Q: What does DD-PBE0 on HSE06 geometries give for S on the O site in magnesium oxide (MgO) (charge +1, spin 1/2, about D2h symmetry, nucleus: Mg with 5 O at 1.95 to 2.14 Å and 1 S at 2.31 Å, 2.31 Å from the atom with the most spin, mean of 2 alike) (remark: the isotropic part lacks core polarization)?
A: The ²⁵Mg isotropic hyperfine coupling constant is 1.81 MHz and the axial component b of the ²⁵Mg hyperfine tensor (A∥ = A_iso + 2b) is -0.08 MHz.

Q: What does PBEsol on HSE06 geometries give for a defect pair of Mg on the B site and a N vacancy in c-boron nitride (charge -1, spin 1/2, about Cs symmetry, nucleus: Mg with 3 N at 1.93 to 1.95 Å, part of the defect, 2.28 Å from the atom with the most spin) (remark: the isotropic part lacks core polarization)?
A: The ²⁵Mg isotropic hyperfine coupling constant is -1.50 MHz and the axial component b of the ²⁵Mg hyperfine tensor (A∥ = A_iso + 2b) is -2.82 MHz.